DFT results

r2SCAN on HSE06 geometries predicts that an Al monovacancy adjacent to Al-site Si in alpha-Al2O3 (space group R-3c, #167) (charge 0, spin 1, about C1 symmetry, nucleus: O with 3 Al at 1.77 to 1.85 Å, 3.11 Å from the atom with the most spin) (remark: the sign means little, as η is near 1) has an electric quadrupole interaction constant eQV_zz/h of O-17 of -0.96 MHz.

r2SCAN on HSE06 geometries predicts that Si-site Fe in alpha-quartz SiO2 (charge -2, spin 2, about C2 symmetry, nucleus: O with 2 Si at 1.59 to 1.63 Å, 4.44 Å from the atom with the most spin, mean of 2 alike) has an electric quadrupole interaction constant eQV_zz/h of O-17 of -4.96 MHz and a ∫(ρ↑ − ρ↓) dV over the atom's Voronoi cell of 0.002 electrons.